Q: What does transition-state theory on r2SCAN+rVV10 give for the reaction O-H* + MoCl5 → O-MoCl4* + HCl at a full inhibitor layer of pivalic acid (bound by tBuCOOH + OH* → C5H9O2* + H2O; 2.8 per nm²), less one molecule per cell, on OH-terminated amorphous SiO2 (4.1 OH nm⁻²) (cell footprint 1.45 nm², gas pressure set to 10 Pa) (remark: not checked against measurements; one patch of a glass that a learned potential made; the slab has a lower form; with estimated vibrations)?
A: The log10 k in s⁻¹ for the product desorption step at 400 °C is 12.6 and the base-10 logarithm of the reactive sticking coefficient, 400 °C is -4.8.